Computed values

[HSE] Ag3NbSe2Te2 (space group Cmm2): transverse speed of sound in a polycrystal = 1.387 km/s, elastic Debye temperature = 144.3 K
[PBEsol+SOC] Mn3Pt (space group Pm-3m, cubic): magnetic moment = 0.43 μB/atom